DFT results

crystal & symmetry & case & method & result & lab value \\
\hline
Cd4AgAl3 & P4/mmm & - & HSEsol+SOC & calculated E$_{gap}$ 0.00 eV & - \\
FeCoNi14 & Amm2 & - & MACE-MPA-0 (machine-learned potential) & K$_{0}$ 207 GPa & - \\
rhombohedral Sn$_{7}$S$_{6}$Se & R$\bar{3}$, #148 & +2.25% (11$\bar{2}$0) biaxial strain, out-of-plane dimension fixed & HSE06 & calculated E$_{gap}$ 0.00 eV & - \\
monoclinic C$_{7}$H$_{3}$F$_{2}$N & P2$_{1}$/m, #11 & - & DSH & calculated E$_{gap}$ 6.38 eV & - \\
rhombohedral Ga$_{4}$InPAs$_{4}$ & R3m, #160 & - & PBEsol & E$_{form}$ -0.28 eV atom⁻¹ & - \\
SnTe & Pm-3m & - & RPA@r2SCAN & E$_{form}$ -0.02 eV atom⁻¹ & SnTe (cubic, Fm-3m): formation enthalpy = -61.1 kJ/mol, or -0.317 eV/atom \\
monoclinic TeBr$_{3}$ & Cm, #8 & - & vdW-DF & calculated E$_{g}$ (direct) 1.502 eV & - \\
MgPb2ZnTe4 & I-4 & - & TASK & effective mass of electrons 0.47 m₀ & - \\